Computed values

Within rev-vdW-DF2, SrZn2GeSi (space group I4mm) (remark: doubtful: it includes the strain energy of another functional's geometry) is found to have an energy of formation of -0.36 eV per atom. Ag2InSnSb2 (space group R3m) (-2.25% uniaxial strain along [0001]) was studied in BEEF-vdW, where its density of states within about 0.2 eV of the Fermi level equals 0.428 states/eV per atom, its energy relative to the unstrained cell equals 0.610 meV/atom and its uniaxial stress, positive in tension equals -0.475 GPa.